Crystal & Space group & Functional & Shear modulus [GPa] & Young's modulus [GPa] \\
\hline
Zr$_{5}$Al$_{3}$C & P6$_{3}$/mcm, #193 & r2SCAN meta-GGA & 69 & 171 \\
Sn(CO3)2 & Pa-3 & r2SCAN+rVV10 & 23 & 62 \\